At the LDA on r2SCAN+rVV10 geometries level, a substrate-free ultrathin film of anatase-type TiO2 (parent space group I41/amd, (101) orientation, 6 cation layers) (2×1 cell, bare, 1 Ce_Ti per 39 Å² cell, dopants in the middle layers) (remark: not checked against measurements) shows a solution energy (taking up fluorite CeO2 and giving off rutile TiO2) of 1.937 eV per Ce and a magnitude of the change on doping in the vacuum-level step of 0.03 eV. According to r2SCAN on r2SCAN+rVV10 geometries, an unsupported 6-cation-layer HfO2 (001) slab cleaved from the monoclinic P21/c phase (2×1 cell, bare, 1 Ce_Hf per 53 Å² cell, dopants in the middle layers) (remark: not checked against measurements) has a solution energy (taking up fluorite CeO2 and giving off monoclinic HfO2) of 0.874 eV per Ce and a magnitude of the change on doping in the vacuum-level step of 0.01 eV.